Simulation summary

At the DFT-r2SCAN level, SnZn2GeO6 in C2/m (uniaxial strain ε = -1% along [001]) shows an a-axis lattice constant of 11.54 angstrom, a b of 3.107 angstrom, a cell parameter along the c axis of 6.521 angstrom, a mass density of 6.124 g/cm³, an average nearest-neighbor distance ⟨dNN⟩ of 1.910 angstrom and a minimum first-shell coordination distance d_min of Ge of 1.842 angstrom.

At the DFT-PBEsol level, a sheet of GeS shows an a-axis lattice constant of 3.748 angstrom, an average nearest-neighbor distance ⟨dNN⟩ of 2.379 angstrom and a thickness between the outermost atoms of 2.411 angstrom.